With r2SCAN-L, we obtain for tetragonal Ru2CoPt4Cu in P4/mmm ((001) plane strained biaxially by -1.5%) a DOS within ~0.2 eV of EF of 0.940 states/eV per atom, a spin polarization P close to the Fermi level of -17.54 % and a largest local spin magnetic moment μ_spin of 1.977 Bohr magnetons. With r²SCAN, we obtain for tetragonal Ti8AgPdZn2 in I4/mmm (-0.5% [001] uniaxial strain) an average volume per atom of 16.3 Å3/atom.